| Crystal | Space group | Case | Functional | Remark | Result |
|---|---|---|---|---|---|
| alpha-quartz GeO2 | P3121 | Al on Ge's site, charge 0, spin 1/2, about C1 symmetry, nucleus: Ge with 4 O at 1.72 to 1.82 Å, 1.82 Å from the atom with the most spin | HSE06 hybrid DFT | HSE06, which gave the structure, may spread the hole too far | quadrupole coupling eQVzz/h of ⁷³Ge -38.4 MHz; field-gradient asymmetry η 0.34; net spin on the atom (in its Voronoi cell) -0.008 electrons; net s spin on the atom (in its PAW sphere) -0.005 electrons; net p spin on the atom (in its PAW sphere) -0.013 electrons; net d spin on the atom (in its PAW sphere) 0.003 electrons |
| alpha-alumina | R-3c | Ge_Al–Y_Al pair, charge 0, spin 1/2, about C3 symmetry, nucleus: Ge with 6 O at 1.98 to 2.12 Å, part of the defect and with the most spin | PBEsol on HSE06 geometries | this charge is never the stable one | quadrupole coupling eQVzz/h of ⁷³Ge -8.63 MHz; net spin on the atom (in its Voronoi cell) 0.362 electrons |
| wurtzite aluminum nitride | P6_3mc | Ge_Al–Zn_Al pair, charge +1, spin 1/2, about C1 symmetry, nucleus: Ge with 4 N at 1.83 to 1.88 Å, part of the defect, 3.76 Å from the atom with the most spin | r²SCAN on HSE06 geometries | - | quadrupole coupling eQVzz/h of ⁷³Ge 13.0 MHz; net spin on the atom (in its Voronoi cell) -0.001 electrons |
| hexagonal gallium nitride | - | Cd_Ga–Ge_Ga pair, charge +1, spin 1/2, about C1 symmetry, nucleus: Ge with 4 N at 1.83 to 1.89 Å, part of the defect, 3.92 Å from the atom with the most spin | DD-PBE0 on HSE06 geometries | - | quadrupole coupling eQVzz/h of ⁷³Ge 14.3 MHz; net spin on the atom (in its Voronoi cell) -0.001 electrons |
| bixbyite yttrium oxide | - | Ca_Y–Ge_Y pair, charge +2, spin 1, on the Y site with 6 O at a mean 2.28 Å and the Y site with 6 O at a mean 2.28 Å, about C1 symmetry, nucleus: Ge with 4 O at 1.78 to 1.80 Å, part of the defect, 2.91 Å from the atom with the most spin | DD-PBE0 on HSE06 geometries | - | quadrupole coupling eQVzz/h of ⁷³Ge 12.9 MHz; net spin on the atom (in its Voronoi cell) -0.007 electrons |
| C | Fd-3m | B on C's site next to Ge on C's site, charge 0, spin 1/2, about C3v symmetry, nucleus: Ge with 3 C at 1.78 Å and 1 B at 1.86 Å, part of the defect, 1.86 Å from the atom with the most spin | r²SCAN on HSE06 geometries | - | quadrupole coupling eQVzz/h of ⁷³Ge -40.6 MHz; net spin on the atom (in its Voronoi cell) 0.173 electrons |